Calculated properties

SrY3Fe (Pm-3m) by r²SCAN => interband contribution to ε<sub>2</sub> at 0.5 eV 36, interband contribution to ε<sub>2</sub> at 0.75 eV 29, interband contribution to ε<sub>2</sub> at 1 eV 23, interband contribution to ε<sub>2</sub> at 1.25 eV 20, interband contribution to ε<sub>2</sub> at 1.5 eV 25, interband contribution to ε<sub>2</sub> at 2 eV 15
Ba1 H6 Hf1 (P2/c) by r²SCAN => computed bandgap 3.02 eV